First-principles data

## the gas-phase dissociative ionization e⁻ + InH2(SMe) → InH2 + SMe⁺ + 2 e⁻
PBE0-D3(BJ)//ωB97X-D3(BJ) results
remark: not checked against measurements
thermodynamic energy threshold E_thr at 0 K: 12.16 eV

## reaction GeBrI2(g) + e⁻ → GeBrI⁺(g) + I(g) + 2e⁻
CCSD(T)//ωB97X-D3(BJ) results
remark: not checked against measurements
thermodynamic energy threshold E_thr at 0 K: 10.16 eV

## electron-induced dipolar dissociation of gaseous ZnH(SiH3) into H⁻ and Zn(SiH3)⁺
ωB97M-V//ωB97X-D3(BJ) results
remark: not checked against measurements
thermodynamic energy threshold E_thr at 0 K: 9.29 eV

## gas-phase dissociative ionization e⁻ + TiEtCl3 → TiCl3 + C2H5⁺ + 2 e⁻
ωB97M-V//ωB97X-D3(BJ) results
remark: not checked against measurements; unsure, as CCSD(T) disagrees
thermodynamic energy threshold E_thr at 0 K: 9.98 eV

## SnCl⁻ + NH2 channel of dissociative attachment to SnCl(NH2) in the gas phase
B2GP-PLYP-D3(BJ)//ωB97X-D3(BJ) results
remark: not checked against measurements
thermodynamic energy threshold E_thr at 0 K: 1.95 eV

## electron-attachment-induced cleavage of vapor-phase SiFClBr2 into neutral SiFBr2 and the atomic chlorine anion
B2GP-PLYP-D3(BJ)//ωB97X-D3(BJ) results
remark: not checked against measurements
thermodynamic energy threshold E_thr at 0 K: 1.09 eV

## gas-phase dissociative electron attachment e⁻ + Zn(allyl)2 → Zn(allyl) + allyl⁻
ωB97M-V//ωB97X-D3(BJ) results
remark: not checked against measurements
thermodynamic energy threshold E_thr at 0 K: 1.87 eV

## the gas-phase dissociative ionization e⁻ + CoF(CO)3 → CoF(CO)2 + CO⁺ + 2 e⁻
r2SCAN-D4//ωB97X-D3(BJ) results
remark: not checked against measurements; a ground state's spin is unsure
thermodynamic energy threshold E_thr at 0 K: 15.00 eV

## gas-phase electron-impact dissociative ionization SnF2(NH2)2 + e⁻ → NH2⁺ + SnF2(NH2) + 2e⁻
PBE0-D3(BJ)//ωB97X-D3(BJ) results
remark: not checked against measurements
thermodynamic energy threshold E_thr at 0 K: 14.02 eV

## electron-attachment-induced cleavage of vapor-phase TaClBr2 into neutral TaClBr and the atomic bromine anion
CCSD(T)//ωB97X-D3(BJ) results
remark: not checked against measurements; a ground state's spin is unsure
thermodynamic energy threshold E_thr at 0 K: 0.73 eV

## the gas-phase ion-pair formation e⁻ + Zn(tBu) → Zn⁺ + tBu⁻ + e⁻
r2SCAN-D4//ωB97X-D3(BJ) results
remark: not checked against measurements
thermodynamic energy threshold E_thr at 0 K: 9.93 eV

## electron-attachment-induced cleavage of vapor-phase O2CH into neutral HCO and the atomic oxygen anion, parent molecule: the neutral radical of the formato ligand
PBE0-D3(BJ)//ωB97X-D3(BJ) results
remark: not checked against measurements
thermodynamic energy threshold E_thr at 0 K: 3.03 eV

## the gas-phase dissociative ionization e⁻ + ScH2(OH) → ScH2⁺ + OH + 2 e⁻
CCSD(T)//ωB97X-D3(BJ) results
remark: not checked against measurements; a ground state's spin is unsure
thermodynamic energy threshold E_thr at 0 K: 12.55 eV

## gas-phase dissociative electron attachment e⁻ + Hf(OMe)4(AsH3) → Hf(OMe)4⁻ + AsH3
r2SCAN-D4//ωB97X-D3(BJ) results
remark: not checked against measurements
thermodynamic energy threshold E_thr at 0 K: 0.68 eV

## the gas-phase ion-pair formation e⁻ + SiF2(OH)2 → SiF(OH)2⁺ + F⁻ + e⁻
r2SCAN-D4//ωB97X-D3(BJ) results
remark: not checked against measurements
thermodynamic energy threshold E_thr at 0 K: 11.14 eV

## gas-phase dissociative electron attachment e⁻ + SiHMe(OEt) → SiH(OEt)⁻ + CH3
B2GP-PLYP-D3(BJ)//ωB97X-D3(BJ) results
remark: not checked against measurements
thermodynamic energy threshold E_thr at 0 K: 1.93 eV

## reaction ZrF2(OH)2(g) + e⁻ → ZrF(OH)2⁺(g) + F(g) + 2e⁻
B2GP-PLYP-D3(BJ)//ωB97X-D3(BJ) results
remark: not checked against measurements
thermodynamic energy threshold E_thr at 0 K: 13.52 eV

## gas-phase dissociative electron attachment e⁻ + TaCl5(NCMe) → TaCl4(NCMe) + Cl⁻, NCMe: acetonitrile
ωB97M-V//ωB97X-D3(BJ) results
remark: not checked against measurements
thermodynamic energy threshold E_thr at 0 K: -0.10 eV

## dissociative electron ionisation of an isolated MoCl molecule (products: Mo, Cl⁺, 2 e⁻)
B2GP-PLYP-D3(BJ)//ωB97X-D3(BJ) results
remark: not checked against measurements
thermodynamic energy threshold E_thr at 0 K: 16.73 eV

## gas-phase dissociative ionization e⁻ + BMeEt → BEt⁺ (rearranged) + CH3 + 2 e⁻
r2SCAN-D4//ωB97X-D3(BJ) results
remark: not checked against measurements
thermodynamic energy threshold E_thr at 0 K: 11.46 eV

## the gas-phase ion-pair formation e⁻ + IrOBr2 → IrBr2⁺ + O⁻ + e⁻
ωB97M-V//ωB97X-D3(BJ) results
remark: not checked against measurements; a ground state's spin is unsure
thermodynamic energy threshold E_thr at 0 K: 12.33 eV

## gas-phase dissociative ionization e⁻ + GeEtCl → GeEt⁺ + Cl + 2 e⁻
CCSD(T)//ωB97X-D3(BJ) results
remark: not checked against measurements
thermodynamic energy threshold E_thr at 0 K: 11.01 eV

## Cl-loss channel forming NbCl2⁻ in DEA to gaseous NbCl3
ωB97M-V//ωB97X-D3(BJ) results
remark: not checked against measurements; a ground state's spin is unsure
thermodynamic energy threshold E_thr at 0 K: 2.85 eV

## gas-phase dissociative ionization e⁻ + PhNMe2 → C7H8N⁺ (SMILES C[N]c1ccccc1) + CH3 + 2 e⁻, parent molecule: N,N-dimethylaniline
r2SCAN-D4//ωB97X-D3(BJ) results
thermodynamic energy threshold E_thr at 0 K: 10.30 eV

## the gas-phase dissociative electron attachment e⁻ + Mo(NH2)4 → Mo(NH2)3 + NH2⁻
ωB97M-V//ωB97X-D3(BJ) results
remark: not checked against measurements
thermodynamic energy threshold E_thr at 0 K: 2.34 eV

## the gas-phase dissociative electron attachment e⁻ + 1-C6H12 → CH2CHCH2CH2 + C2H5⁻, parent molecule: 1-hexene
B2GP-PLYP-D3(BJ)//ωB97X-D3(BJ) results
remark: not checked against measurements
thermodynamic energy threshold E_thr at 0 K: 3.96 eV

## the gas-phase dissociative ionization e⁻ + Ge(iPr)Cl3 → Ge(iPr)Cl2 + Cl⁺ + 2 e⁻
PBE0-D3(BJ)//ωB97X-D3(BJ) results
remark: not checked against measurements
thermodynamic energy threshold E_thr at 0 K: 16.93 eV

## the gas-phase dissociative ionization e⁻ + GeClBr3 → GeClBr2⁺ + Br + 2 e⁻
PBE0-D3(BJ)//ωB97X-D3(BJ) results
remark: not checked against measurements
thermodynamic energy threshold E_thr at 0 K: 11.32 eV

## the gas-phase dissociative electron attachment e⁻ + Mo(Me-amd) → Mo + Me-amd⁻, Me-amd: N,N'-dimethylacetamidinato
PBE0-D3(BJ)//ωB97X-D3(BJ) results
remark: not checked against measurements
thermodynamic energy threshold E_thr at 0 K: 0.98 eV

## the gas-phase dissociative electron attachment e⁻ + Si(NH2) → Si⁻ + NH2
r2SCAN-D4//ωB97X-D3(BJ) results
remark: not checked against measurements
thermodynamic energy threshold E_thr at 0 K: 2.77 eV

## the gas-phase dissociative ionization e⁻ + WSCl2 → WSCl + Cl⁺ + 2 e⁻
B2GP-PLYP-D3(BJ)//ωB97X-D3(BJ) results
remark: not checked against measurements; a ground state's spin is unsure
thermodynamic energy threshold E_thr at 0 K: 17.52 eV

## gas-phase EI fragmentation pathway ZnFBr + e⁻ → ZnF + Br⁺ + 2e⁻
ωB97M-V//ωB97X-D3(BJ) results
remark: not checked against measurements
thermodynamic energy threshold E_thr at 0 K: 15.50 eV